Calculated properties

## MnCr3O6 (110) surface (P2_1)
r2SCAN meta-GGA results
γ_surf: 1.37 J/m^2

## Ba2Pd3PtTl2In2 (C2), (10-1) surface
r2SCAN meta-GGA results
γ_surf: 0.66 J/m^2

## Ba2SrMgTa2O9 (0001) surface (P-3m1)
r2SCAN meta-GGA results
γ_surf: 1.27 J/m^2

## Sc3BO2 (10-13) surface (P6_3/mmc)
r2SCAN meta-GGA results
γ_surf: 0.44 J/m^2

## Cu5InSi2Se8 (100) surface (C2)
r2SCAN meta-GGA results
γ_surf: 0.40 J/m^2

## Li2ZnF4 (102) surface (P4_122)
r2SCAN meta-GGA results
γ_surf: 0.65 J/m^2

## MnGaN2 (100) surface (Pna2_1)
r2SCAN meta-GGA results
γ_surf: 1.25 J/m^2

## Ti3Al7 (C2/m), (11-1) surface
r2SCAN meta-GGA results
γ_surf: 1.38 J/m^2

## Rb4NaVWO4F8 (011) surface (Pmm2)
r2SCAN+rVV10 results
γ_surf: 0.36 J/m^2

## LaVC2 (101) surface (Pnma)
r2SCAN meta-GGA results
γ_surf: 1.21 J/m^2

## Ti3AlGeSi4 (191) surface (Cmcm)
r2SCAN meta-GGA results
γ_surf: 1.62 J/m^2

## Ca4HfTi3O12 (P21/c), (011) surface
r2SCAN meta-GGA results
γ_surf: 1.27 J/m^2

## YHf2Re6 (103) surface (I4_1/amd)
r2SCAN meta-GGA results
γ_surf: 2.70 J/m^2

## Zn8Ga4TaSb3N16 (100) surface (P-4)
r2SCAN meta-GGA results
remark: may be polar
γ_surf: 1.88 J/m^2

## Tb5Ag2Sb (211) surface (Pna2_1)
r2SCAN+rVV10 results
γ_surf: 1.27 J/m^2

## MgTi6Ru7 (21-34) surface (R-3)
r2SCAN meta-GGA results
γ_surf: 2.84 J/m^2

## BaCaSiO4 (100) surface (Pnma)
r2SCAN meta-GGA results
remark: perhaps lowered by a distortion
γ_surf: 0.85 J/m^2

## wurtzite InSb (P63mc), (10-13) surface
r2SCAN+rVV10 results
γ_surf: 0.58 J/m^2

## Fe4AlSi3 (112) surface (P4/mmm), no spin
r2SCAN meta-GGA results
γ_surf: 2.41 J/m^2

## Re2Al (I4/mmm), (107) surface
r2SCAN meta-GGA results
γ_surf: 3.12 J/m^2

## ScAl2AsTe3 (11-20) surface (P3m1)
r2SCAN+rVV10 results
γ_surf: 0.68 J/m^2

## La2SiON2Cl2 (110) surface (I-4)
r2SCAN meta-GGA results
γ_surf: 0.71 J/m^2

## Cd3(CO3)2 (10-14) surface (R-3c)
r2SCAN meta-GGA results
remark: perhaps lowered by a distortion
γ_surf: 0.21 J/m^2

## Li2CaMg2ON2 (0001) surface (R-3m)
r2SCAN+rVV10 results
γ_surf: 0.92 J/m^2

## Ag9Ta8O24 (0001) surface (R-3)
r2SCAN meta-GGA results
γ_surf: 0.31 J/m^2

## Ca2PbZrO6 (0001) surface (R-3)
r2SCAN meta-GGA results
γ_surf: 0.98 J/m^2

## BiTeSe4 (100) surface (P2/m)
optB86b-vdW results
γ_surf: 0.22 J/m^2

## Ga2AsTe (0001) surface (P-3m1)
r2SCAN+rVV10 results
γ_surf: 0.13 J/m^2

## CuBe4AlO6 (11-22) surface (P6_3/mmc)
r2SCAN+U results
γ_surf: 1.83 J/m^2

## Cd2PCl (I-42d), (101) surface
r2SCAN meta-GGA results
remark: perhaps lowered by a distortion
γ_surf: 0.40 J/m^2

## Gd3GaO (211) surface (Pm-3m)
r2SCAN meta-GGA results
γ_surf: 1.14 J/m^2

## Rh2ZnAl (Fm-3m), (111) surface
r2SCAN meta-GGA results
γ_surf: 2.45 J/m^2